GGA-PBEsol gives the (001) NaCrF$_6$ surface in Fm-3m (12.2 Å thick) a surface energy per unit area of 0.08 J/m².